Calculated properties

NbAlC [P4/nmm] by PBEsol => calculated band gap 0.00 eV